First-principles data

| crystal | system | theory | remark | result |
|---|---|---|---|---|
| adsorbate-free MgO(100) | ordered monolayer of the carboxylic acid C7H6O2 (R-COOH → RCOO* + H*, R = phenyl, H* on a surface anion) | BEEF-vdW on rev-vdW-DF2 geometries | this kind of calculation missed its lab check | SAM packing density with the lowest energy per adsorbate (3.25 vs 3.79 vs 4.55) 3.79 molecules/nm² |
| bare RuAl(110) | ordered monolayer of the phosphonic acid C7H9O3P (R-PO(OH)2 → RPO3H* + ½ H2, R = benzyl) | rev-vdW-DF2 | this kind of calculation missed its lab check; r2SCAN+rVV10's magnetism here may be an artefact | preferred areal density based on per-molecule energy (3.19 versus 3.99) 3.19 molecules/nm² |
| clean rutile SnO2(110) slab | ordered monolayer of the sulfonic acid C6H6O3S (R-SO3H → RSO3* + H*, R = phenyl, H* on a surface anion) | optB88-vdW on rev-vdW-DF2 geometries | this kind of calculation missed its lab check; sensitive to the slab's thickness; at one density or more, not every molecule is bonded to the surface | SAM packing density with the lowest energy per adsorbate (2.33 vs 3.11 vs 4.66) 2.33 molecules/nm² |
| clean rutile TiO2(110) slab | ordered monolayer of the phosphonic acid C18H39O3P (R-PO(OH)2 → RPO3H* + H*, R = octadecyl, H* on a surface anion) | r²SCAN+rVV10 on rev-vdW-DF2 geometries | this kind of calculation missed its lab check; sensitive to the slab's thickness; at one density or more, not every molecule is bonded to the surface; at one density or more, protons moved, so the layer isn't quite the equation's product | SAM packing density with the lowest energy per adsorbate (2.61 vs 3.49 vs 5.23) 2.61 molecules/nm² |
| unpassivated (10-10) face of wurtzite ZnO | ordered monolayer of the carboxylic acid C13H10O2 (R-COOH → RCOO* + H*, R = biphenyl-4-yl, H* on a surface anion) | BEEF-vdW on rev-vdW-DF2 geometries | this kind of calculation missed its lab check | SAM packing density with the lowest energy per adsorbate (2.39 vs 2.98 vs 3.98) 2.98 molecules/nm² |
| adsorbate-free AlN(10-10) | ordered monolayer of the carboxylic acid C12H25NO2 (R-COOH → RCOO* + H*, R = 11-aminoundecyl, H* on a surface anion) | r²SCAN+rVV10 on rev-vdW-DF2 geometries | this kind of calculation missed its lab check | SAM packing density with the lowest energy per adsorbate (2.59 vs 3.24 vs 4.32) 3.24 molecules/nm² |